First-principles data

Within HSE06 ΔSCF on r2SCAN+rVV10 geometries, an I atom (in I2Si; bonded to Si; one of 2 alike) of the adsorbed product of the step O-H* + O-SiI3* → (O)2SiI2* + HI (earlier: SiI4 binds at O-H and loses I as HI) on am-SiO2 with a surface OH concentration of 4.1 per nm² (coverage 0.69 per nm²) (remark: not checked against measurements; one small patch, and a learned potential made the glass; the surface is metastable, as it has a lower form; the product may have lower forms) is found to have a ΔBE(I 3d5/2) vs. I bonded to Si in SiI4(g) of -0.26 eV.